First-principles data

Calculations on substitutional copper on the zinc site (site 2 of 3) in Ba₂Zn₄AlSn₃ (space group C222) (1 out of 12) with DFT-r2SCAN yield a density of states within about 0.4 eV of the Fermi energy of 0.301 states/eV per atom.
Calculations on a neutral indium monovacancy (site 3 of 3) in In₆AlP₇ (space group Cm) (28-atom host supercell, chemical potentials taken from the elemental phases) with MACE-MPA-0 (machine-learned potential) yield a defect formation enthalpy ΔH_f of 3.16 eV.
With DFT-HSE06, we obtain for MgTi2O4 (space group I41/amd) a density of states within about 0.4 eV of the Fermi energy of 0.039 states/eV per atom, a spin polarization around the Fermi energy of 99.87 % and a largest atomic spin magnetic moment of 0.793 μ_B.
With rev-vdW-DF2, we obtain for Cd₄HgTe₅ (1 0 0) (space group I-4m2) (d_slab = 9.2 Å) an E_vac − E_CBM of 3.99 eV.